Computed values

orthorhombic YSc₂InN₄ in Pmmm, +0.75% (010) biaxial strain; HSE06; computed smallest direct gap: 1.784 eV
hexagonal NaCaP in P-62m; HSE06; computed smallest direct gap: 2.065 eV; hole mass (harmonic mean over directions): 0.469 m_e
monoclinic CuAl₂Se₃Cl in Cm; HSE06; computed smallest direct gap: 2.554 eV
HBr phase III in Cmc21, at 1.5 GPa; evGW0@r2SCAN; computed smallest direct gap: 7.953 eV
tetragonal AlB₂N₂P in I-4m2, under uniaxial strain of +1.5% in the [110] direction; sX-LDA; computed smallest direct gap: 1.899 eV
V2MoO8 in Cmm2, +2% biaxial strain in the (001) plane; HSE12; computed smallest direct gap: 2.861 eV
trigonal tribarium diantimonide in P-3m1; DD-RSH-CAM; computed smallest direct gap: 1.201 eV
SnZn4Se5 in I-4; r2SCAN+SOC; computed smallest direct gap: 1.745 eV